[GGA-PBE] HoRuB₂ (holmium ruthenium boride) (Pnma, orthorhombic): compression modulus = 188 GPa
[r²SCAN+rVV10] Tl₂AgSbSe₄ (I-42m, tetragonal): compression modulus = 30 GPa